r²SCAN gives C3Si4Sr4 [P2_1] a shear modulus of 15 GPa and a Young's modulus of 40 GPa.

r²SCAN gives B6CrLi2MgP12Re2 [Cm] a shear modulus of 88 GPa and a Young's modulus of 213 GPa.

r²SCAN predicts that the lanthanum silver indium sulfide La3AgIn2S8 [I-42d] has a shear modulus of 21 GPa and a Young's modulus of 56 GPa.

r²SCAN predicts that the rhenium iridium boride Re2IrB6 [Cmcm] has a shear modulus of 239 GPa and a Young's modulus of 581 GPa.

r²SCAN predicts that Ir2Sb5As [C2/m] has a shear modulus of 70 GPa and a Young's modulus of 174 GPa.

r²SCAN gives Li3Al4AsS6 [R3] a shear modulus of 27 GPa and a Young's modulus of 70 GPa.

r²SCAN gives Mg5Sc2O8 [I4/mmm] a shear modulus of 123 GPa and a Young's modulus of 296 GPa.

r²SCAN predicts that BaCaHg4 intermetallic [P6/mmm] has a shear modulus of 11 GPa and a Young's modulus of 29 GPa.

r²SCAN+rVV10 predicts that the molybdenum iridium boride Mo2IrB3 [Cmcm] has a shear modulus of 154 GPa and a Young's modulus of 399 GPa.

r²SCAN gives Ti3Re intermetallic [Fm-3m] a shear modulus of 29 GPa and a Young's modulus of 83 GPa.

PBEsol predicts that the hafnium titanium niobium nitride Hf3TiNbN5 [Cm] has a shear modulus of 171 GPa and a Young's modulus of 429 GPa.

r²SCAN+rVV10 gives the mercury indium telluride HgIn6Te4 [P-1] a shear modulus of 12 GPa and a Young's modulus of 32 GPa.

r²SCAN gives LiMgN4WY [Pna2_1] a shear modulus of 29 GPa and a Young's modulus of 77 GPa.

r²SCAN predicts that Pa2Fe3Co intermetallic [P6_3/mmc] has a shear modulus of 43 GPa and a Young's modulus of 117 GPa.

r²SCAN+rVV10 gives LiS4Sb2 [Fd-3m] a shear modulus of 11 GPa and a Young's modulus of 29 GPa.

r²SCAN predicts that the thallium bismuth indium sulfide Tl2BiInS4 [C2/m] has a shear modulus of 23 GPa and a Young's modulus of 59 GPa.